Simulation summary

Zn13Al2Cd9O24 [Cm, #8], near configuration; SOGGA (remark: doubtful: it includes the strain energy of another functional's geometry); E(pair) − E(isolated defects) 0.780 eV
BiHg7O8 [P1, #1], intermediate pair; rVV10; E(pair) − E(isolated defects) -0.327 eV
Zn2Y4Ge2AsN7 [P1, #1], intermediate pair; DFT-LDA (remark: doubtful: it includes the strain energy of another functional's geometry); E(pair) − E(isolated defects) 2.415 eV
Mg12CSe11 [P1, #1], near configuration; r2SCAN0 (remark: doubtful: it includes the strain energy of another functional's geometry); E(pair) − E(isolated defects) -1.602 eV
Ga11Al2Ag13O26 [P-1, #2], dopants far apart; PBE0 (remark: doubtful: it includes the strain energy of another functional's geometry); E(pair) − E(isolated defects) -0.005 eV
Zn3Cd4SeS6 [C2, #5], dopants far apart; optB88-vdW (remark: doubtful: it includes the strain energy of another functional's geometry); E(pair) − E(isolated defects) -0.019 eV
CdTa5S12 [P-62m, #189], near configuration; r2SCAN+D3(BJ) (remark: doubtful: the cells may differ in a second way, such as a distortion that only some of them made, so their differences needn't come from the stated change); E(pair) − E(isolated defects) 0.667 eV
In11CdSc2Y2 [I4mm, #107], intermediate pair; HISS (remark: doubtful: it includes the strain energy of another functional's geometry); E(pair) − E(isolated defects) -0.167 eV
TiZrHf3Se9Cl, atomically thin sheet, dopants far apart; PET-OMAD-S (machine-learned potential) (remark: doubtful); E(pair) − E(isolated defects) 0.168 eV
Ca4Y7PbO16 [C2/m], far pair; GGA-PBEsol; E(pair) − E(isolated defects) -0.670 eV
Hg5InCa10 [Cmmm, #65], near configuration; DFT-LDA (remark: doubtful: it includes the strain energy of another functional's geometry); E(pair) − E(isolated defects) -0.029 eV
PbMg5Ge6O18 [P1, #1], intermediate pair; PET-OMat-S (machine-learned potential); E(pair) − E(isolated defects) -1.070 eV
Ga8PGeAs5Sb [P1, #1], intermediate pair; PET-OMAD-S (machine-learned potential); E(pair) − E(isolated defects) 0.132 eV
TaSc10Ge5 [C2/m, #12], near configuration; HISS (remark: doubtful: it includes the strain energy of another functional's geometry); E(pair) − E(isolated defects) -0.489 eV
Ag9PdCu6 [R3m], middle pair; MACE-MPA-0 (machine-learned potential); E(pair) − E(isolated defects) 0.001 eV
Au16Al7Ge [Cmmm], middle pair; DFT-LDA (remark: doubtful: it includes the strain energy of another functional's geometry); E(pair) − E(isolated defects) 0.011 eV